First-principles data

- bromellite (BeO), complex formed by H at an interstitial site and the O vacancy (H(i)–V(O)), charge -1, atom: Be with 1 H at 1.36 Å and 3 O at 1.70 to 1.81 Å, 1.4 Å from the defect: r2SCAN ΔSCF (remark: such values missed their lab check, which had only other elements) Be 1s core-level shift (CLS) referenced to the ideal bulk crystal -1.41 eV, Be 1s BE shift due to initial-state effects, relative to the perfect lattice -0.55 eV, core-hole screening component of the beryllium 1s XPS chemical shift vs. the defect-free crystal -0.86 eV